We ran RPBE ΔSCF on r2SCAN+rVV10 geometries on a surface Mo atom (bonded to 2 O and 10 Mo, and to Ru of the adsorbate; 1.2 Å below the adsorbate-free surface's top heavy atom) beside reacted (benzene)(1,3-cyclohexadiene)ruthenium (split into C6H8Ru (on Mo and O) and C6H6 (with no bond to the surface)) on Mo(110), with half a layer of O in threefold hollows (2×1) (coverage 0.89 per nm²) (remark: its lab check passed, but had no case like this; other products may be lower) and found that its molybdenum 3d5/2 electron binding energy below the Fermi level after calibration against a single experimental peak is 228.19 eV and its XPS chemical shift of Mo 3d5/2 from the substrate component is 0.29 eV.